DFT results

compound  space group  case  theory  remark  result
gas-phase reaction Mo(acac)3 → Mo(acac)2 + acac  -  acac: acetylacetonate  PBE0-D3(BJ)  not checked against measurements  ΔH_298K of reaction 383.9 kJ/mol; ΔS at 298 K and 1 bar 223 J/(mol K)
non-crystalline TiO2 with 4.1 surface OH groups per square nanometer  -  reaction O-H* + HfCp(OMe)3 → O-Hf(OMe)3* + CpH (HfCp(OMe)3 = (cyclopentadienyl)trimethoxohafnium), 1.46 nm² surface unit cell  r2SCAN+rVV10  one patch of a glass that a learned potential made  bond distance of the new Hf-O bond in the final state 1.95 angstrom
diamond cubic Si  -  substitutional N adjacent to an interstitial O atom, charge +1, Cs symmetry, local vibrational mode: the 2nd highest of 3  r2SCAN  -  fraction of the mode's kinetic energy on a Si atom 1.61 Å from the defect's O atom 0.39; fraction of the mode's kinetic energy on a Si atom 1.65 Å from the defect's O atom 0.33; mode kinetic energy fraction on the defect N 0.15; mode kinetic energy fraction on the defect O 0.10
(0001)-oriented wurtzite Al0.67Sc0.33N between shorted (111)-oriented platinum electrodes  -  8 cation planes thick, ordered alloy with zigzag chains of the rarer cation, fcc Pt strained to fit the film, abrupt single-domain model, with 1/3 H added for each outermost cation at its top interface, polarized away from the top interface  r2SCAN+rVV10  the same calculation in HSE06 missed its lab check  φBn at the interface where P points from the electrode into the film 2.00 eV; Schottky barrier for electrons ΦBn (P toward the contact) 2.18 eV; hole Schottky barrier height with polarization pointing away from the interface 1.36 eV; hole injection barrier at the electrode to which the polarization points 1.17 eV
tetragonal BaTiO3  P4mm  In on Ba's site  DD-RSH-CAM  the perfect host is probably unstable at 0 K; this method missed its lab check  maximum stable charge state 1 e; lowest stable defect charge state -1 e
aluminum atom replacing tungsten in a free-standing 2H-WSe2 monolayer  -  -  HSE06  -  highest stable charge state 0.00 e; lowest thermodynamically stable charge state -2 e
bare Ru(0001) slab  -  reaction Hf(OtBu)4 → Hf(OtBu)3* + OtBu* (Hf(OtBu)4 = tetrakis(tert-butoxo)hafnium) at a full inhibitor layer of 3-hexyne (bound by hexyne → C6H9* + ½ H2; 3.2 per nm²), 1.57 nm² supercell, gas pressure 10 Pa  transition-state theory on rev-vdW-DF2//r2SCAN+rVV10  not checked against measurements; from a constrained structure, not a true saddle; the inhibitors move aside, over an unknown barrier; with estimated vibrations  log10 k_fwd (k_fwd in s⁻¹, adsorbed reactant) at 250 °C -40.9
single Cs atom on freestanding monolayer 1H-WS2 with a V_W defect  -  -  RPBE on r2SCAN+rVV10 geometries  not checked against measurements  through-plane migration barrier across the sheet from the landing site 6.58 eV
an isolated pair of neutral Si and Ru atoms  -  lowest electronic state found, relative to the separate atoms  scalar-relativistic LDA  not checked against measurements  interatomic potential at 0.2 Å 11096.1 eV; interatomic potential at 0.25 Å 6792.1 eV; interatomic potential at 0.3 Å 4450.1 eV; interatomic potential at 0.35 Å 3090.3 eV; interatomic potential at 0.4 Å 2209.1 eV; interatomic potential at 0.45 Å 1580.1 eV
the 180° domain wall on (110) in polar orthorhombic (Pca21) ZrO2  -  a twin that exchanges a and b, by the operation (b,-a,-c)  PBEsol  not checked against measurements  polarization jump across the domain wall, O kept within its cation tetrahedron 108.8 μC/cm²
the gas-phase reaction Ni(iPr-fmd)2 → Ni(iPr-fmd) + iPr-fmd  -  iPr-fmd: N,N'-diisopropylformamidinato  r2SCAN-D4//PBE0-D3(BJ)  not checked against measurements; a ground state's spin is unsure  BDE at 298 K 354.9 kJ/mol
bare Mo(110) slab  -  MoO2Cl2 adsorbed on a full inhibitor layer of 2,2,6,6-tetramethyl-3,5-heptanedione (enol) (bound by Hthd → C11H19O2* + ½ H2; 1.3 per nm²), less one molecule per cell,, 1.54 nm² supercell, gas pressure 10 Pa  transition-state theory on rev-vdW-DF2//r2SCAN+rVV10  not checked against measurements; with estimated vibrations  log10(θ) at adsorption-desorption equilibrium for the intact molecule, 400 °C, reactions ignored 0.0
outward H diffusion at Si-terminated C54 TiSi2(111)  -  axes a < b < c, the most weakly bound atom of an adsorbed layer of 10.3 H atoms/nm² (7 per cell), with the others left on the surface, from its most stable site up to 2.15 Å deep to that on the surface  rev-vdW-DF2  not checked against measurements; the clean surface is partly reconstructed; the shallow and deep sites lie at nearly one depth; the layer reconstructs the surface, and other reconstructions may be lower  zero-point-exclusive overall barrier height 0.43 eV; ΔE_ZPE (transition state minus initial state) -0.03 eV; attempt frequency ν0 (T = 300 °C) 9e+12 s⁻¹
an isolated pair of neutral Br and Rb atoms  -  lowest electronic state found  scalar-relativistic r2SCAN  -  HOMO eigenvalue at an interatomic distance of 0.7 Å -3.78 eV; HOMO eigenvalue at an interatomic distance of 0.8 Å -3.13 eV; HOMO eigenvalue at an interatomic distance of 0.9 Å -2.52 eV; HOMO eigenvalue at an interatomic distance of 1 Å -1.98 eV; HOMO eigenvalue at an interatomic distance of 1.1 Å -2.80 eV; HOMO eigenvalue at an interatomic distance of 1.2 Å -2.53 eV
TiN  Fm-3m, no. 225  under uniaxial compression along [100], all other stress components relaxed  r2SCAN  past the first instability in r2SCAN  compressive Cauchy stress at a compressive strain of 26% 526.9 GPa; compressive Cauchy stress at a compressive strain of 28% 561.6 GPa; compressive Cauchy stress at a compressive strain of 30% 573.6 GPa
appearance of F⁺ from gaseous AlF(NH2) under electron impact (co-products: Al(NH2) + 2 e⁻)  -  -  PBE0-D3(BJ)//ωB97X-D3(BJ)  not checked against measurements  thermodynamic energy threshold E_thr at 0 K 22.32 eV
gas-phase dissociative ionization e⁻ + InMe(NH2) → InMe⁺ + NH2 + 2 e⁻  -  -  ωB97M-V//ωB97X-D3(BJ)  not checked against measurements  thermodynamic energy threshold E_thr at 0 K 9.05 eV
non-crystalline Al2O3 with 7.2 surface OH groups per square nanometer  -  reaction O-H* + Ru(EtCp)2 → O-Ru(EtCp)* + EtCpH (Ru(EtCp)2 = bis(ethylcyclopentadienyl)ruthenium) at a full inhibitor layer of aniline (bound by aniline + OH* → C6H6N* + H2O; 4.5 per nm²), 1.11 nm² surface unit cell  r2SCAN+rVV10  not checked against measurements; from a constrained structure, not a true saddle; one patch of a glass that a learned potential made; the slab has a lower form  saddle-point energy relative to the isolated reactants 8.68 eV; activation barrier from the adsorbed state 9.37 eV; increase in TS energy caused by the inhibitor, relative to the uninhibited surface, each at its best site 7.82 eV
acetylacetone (enol) adsorbed on bare bixbyite Y2O3(111)  -  intact molecule, surface coverage 0.52 nm^-2  r2SCAN+rVV10  at best metastable, as a reacted form is lower in r2SCAN+rVV10  deformation energy of the surface 0.96 eV; adsorbate preparation energy 2.19 eV; interaction energy of the deformed adsorbate and surface -5.52 eV; nonlocal dispersion contribution to the adsorption energy -0.52 eV
Ga-Zn-O in the amorphous phase (Ga:Zn at. ratio 2:1)  -  Ga atom (bonded to 4 O at 1.82 to 1.86 Å) (the higher in coupling of 2 such), quenched structure 1, no defects  HSE06 on r2SCAN geometries  such values missed their lab check; a learned potential made the glass  quadrupole interaction constant C_Q of the ⁷¹Ga nucleus 13.5 MHz
an isolated pair of neutral Co and Cs atoms  -  lowest electronic state found, head-on collision, by centre-of-mass energy  scalar-relativistic PBE0  not checked against measurements  internuclear separation at closest approach for E = 1 eV 2.052 angstrom; internuclear separation at closest approach for E = 3 eV 1.847 angstrom; internuclear separation at closest approach for E = 10 eV 1.591 angstrom; internuclear separation at closest approach for E = 30 eV 1.350 angstrom; internuclear separation at closest approach for E = 100 eV 1.087 angstrom; internuclear separation at closest approach for E = 300 eV 0.864 angstrom
HfF4(100)  -  reaction HfI3* + F* → Hf vacancy + HfFI3(g) at a top Hf atom (originally bonded to 6 F), 1.52 nm² cell  HSE06-D3(BJ)//r2SCAN+rVV10  not checked against measurements  E_des(etch product) 2.63 eV
V_O + 2 H near the a-Al2O3/a-InGaZnO4 interface  -  5.1 Å deep in a-Al2O3, measured from interface 2  r2SCAN  one site in one model; one charge is only metastable; the passivant doesn't stay bonded at the defect; includes a wider rearrangement of the stack; an unsure charge correction; the same calculation in HSE06 missed its lab check  +4/+2 trap level above the valence band edge of amorphous InGaZnO4 1.89 eV
InGaZnO4  P2/m  N on O's site next to Zn on Ga's site, Ga and Zn ordered in rows, charge +1, spin 1/2, on the O site with 2 Ga and 2 Zn at a mean 1.99 Å, about Cs symmetry  DD-PBE0 on HSE06 geometries  this charge is never the stable one  integrated spin density summed over all Ga sites 0.00 electrons; integrated spin density summed over all In sites 0.00 electrons; integrated spin density summed over all N sites 0.54 electrons; integrated spin density summed over all O sites 0.40 electrons; integrated spin density summed over all Zn sites 0.06 electrons